Calculated properties

* strontium gallate (SrGa<sub>2</sub>O<sub>4</sub>) (space group P2<sub>1</sub>/c, No. 14), O<sub>i</sub> defect: r²SCAN with HSE06 band edges (remark: further charges may be stable) zero-phonon line (ZPL) for hole capture at q = -2 2.38 eV, d<sub>FC</sub> (hole capture, initial charge state -2) 1.15 eV, luminescence band maximum for radiative capture of a hole by the defect with charge -2 1.24 eV, free-to-bound emission linewidth at 300 K (hole capture in charge state -2) 0.60 eV
* ZnC<sub>6</sub>H<sub>2</sub>O<sub>4</sub>N<sub>2</sub>·2H<sub>2</sub>O (space group P-1, No. 2), V<sub>H</sub> defect, Wyckoff site 2i, x = 0.2, y = 0.75, z = 0.64: r²SCAN+rVV10 with HSE06 band edges (remark: further charges may be stable) zero-phonon line for electron capture in charge state +1 2.78 eV, Franck–Condon shift for electron capture at charge +1 1.05 eV, mean phonon energy E<sub>ph</sub> for capture of an electron by the +1 charge state 136 meV, classical nonradiative multiphonon (NMP) barrier for electron capture in charge state +1 0.71 eV, peak photon energy emitted if electron capture by the +1 charge state is radiative 1.73 eV, luminescence band width at 300 K for capture of an electron by the defect with charge +1 0.90 eV